RPBE ΔSCF on r²SCAN+rVV10 geometries predicts that a surface Ta atom (bonded to 10 Ta, and to Cl and Si of the adsorbate; 0.1 Å above the adsorbate-free surface's top heavy atom; one of 2 alike) beside reacted SiH2Cl2 (split into SiH (on Ta), H (on Ta) and 2 × Cl (on Ta)) on bare Ta(110) (coverage 0.81 per nm²) (remark: its lab check passed, but had no case like this; other products may be lower) has a BE(Ta 4f7/2) relative to the Fermi edge with single-line experimental calibration of 22.16 eV and a Ta 4f7/2 CLS relative to the substrate component of 0.59 eV.
RPBE ΔSCF on r²SCAN+rVV10 geometries gives a surface Ta atom (bonded to 5 N, and to S of the adsorbate; 0.5 Å below the adsorbate-free surface's top heavy atom) beside reacted SOCl2 (split into OS (on Ta) and 2 × Cl (on Ta)) on distorted, bare (100) slab of cubic TaN (coverage 0.65 per nm²) (remark: its lab check passed, but had no case like this; the thin slab distorts; the surface is metastable, as it has a lower form; the slab is probably too thin, so it may be 0.4 eV off; its calibration, in a metal, may not carry over; other products may be lower) a BE(Ta 4f7/2) relative to the Fermi edge with single-line experimental calibration of 23.57 eV.